Simulation summary

Task: estimate the r2SCAN+rVV10 result for a surface Hf atom (bonded to 4 O and 2 F, and to Br of the adsorbate; 0.9 Å below the adsorbate-free surface's top heavy atom) beside reacted HBr (split into Br (on Hf) and H (on O)) on fluorinated monoclinic HfO2(001) surface with 7.6 bridging F atoms per nm² (coverage 0.95 × 10¹⁴ cm⁻²) (remark: one of several forms of this termination; the surface is metastable, as it has a lower form; other products may be lower).
Answer: minimum Hf–O bond length 2.03 Å, longest Hf–O bond length 2.29 Å, minimum Hf–F bond length 2.08 Å, longest Hf–F bond length 2.10 Å and Hf–Br bond length to the adsorbate 2.62 Å